Calculated properties

Within DFT (r2SCAN), orthorhombic GaTi₃O₈ (space group Immm) is found to have a volume per atom of 10 Å^3/atom.
Rb2HI (space group R-3m) was studied in hybrid DFT (HSE06), where its theoretical Eg (direct) equals 4.53 eV and its theoretical band gap with SOC equals 4.42 eV.
Within the study of doping limits (r²SCAN+rVV10, against HSE06's band edges), orthorhombic Tl₂TeO₃ (space group Pban) is found to have an n-type doping limit below the CBM of 0.16 eV.
Within r²SCAN+rVV10, K3BaSrBi3S8 (space group R-3m) is found to have a total magnetic moment per atom of 0.0 μB per atom.